First-principles data

We ran rev-vdW-DF2 on TaNb5Mo6 in Immm (remark: doubtful: it includes the strain energy of another functional's geometry) and found that its formation energy is -0.14 eV atom⁻¹. When the (010) face of monoclinic ordered Zr₀.₅Ti₀.₅MoC₂ in C2/m (6.2 Å slab) is calculated with SevenNet-l3i5 (machine-learned potential), the E_surf is 2.38 J/m^2.